Calculated properties

Compound	Symmetry	Case	Theory	Remark	Electron effective mass [mₑ]
CsBiF4	No. 166	-	DFT (PBEsol)	doubtful	1.23
Cd2Zn3Se4Te	No. 44	biaxially strained by +3% in the (001) plane, cell otherwise fixed	DFT (PBE)	-	0.05
Sr2PbTiO6	No. 38	-	DFT-LDA	-	0.63
thortveitite-type In2Ge2O7	No. 12	pressurized to 3 GPa	PBE+D3	-	0.23